DFT results

crystal	symmetry	case	method	remark	result
Co₃Cu₂	Cm, monoclinic	neutral nitrogen interstitial (Nᵢ), 30-atom supercell	r²SCAN+rVV10	doubtful	net spin magnetisation per cell 32.15 Bohr magnetons
HfNb₃C₂N₂(010) slab	Cm, monoclinic	6.1 Å thick film	r²SCAN+SOC	doubtful: it includes the strain energy of another functional's geometry	specific surface energy 2.95 J m⁻²
K₇LiO₄	P4̄3m, cubic	-	MACE-MPA-0 (machine-learned potential)	doubtful: the cell and its end members may not have kept one structure	Li₂O–K₂O mixing energy (Fm3̄m endmembers as reference) 109.3 meV per atom
HfCo₆Zn₅	-	(010) film, approximately 12 Å thick, {110} in cubic notation, with indium replacing the outermost zinc	HISS	doubtful	work function 4.15 eV